1. Mn5O8 (space group R-3m), phosphorus incorporated on the oxygen sublattice (PO) (3-fold site), 1 in 16: HSE12s total spin moment per cell 37 μB, highest spin magnetic moment among all atomic sites 4.389 μB